Compound; Symmetry; Theory; Energy of formation [eV/atom]; measured
cubic ordered Mg₀.₅Cd₀.₅O; Fd3̄m; DFT (r2SCAN); -2.1; -
rhombohedral Pd₃Tl₂Te₂; R3̄m; DFT (r2SCAN); -0.3; -
cubic ScCuZnGa; F4̄3m; DFT (r2SCAN); -0.4; -
high carnegieite (NaAlSiO₄); -; r2SCAN+rVV10; -3.0; NaAlSiO4 (nepheline, P63): formation enthalpy = -2092.8 kJ/mol (298 K)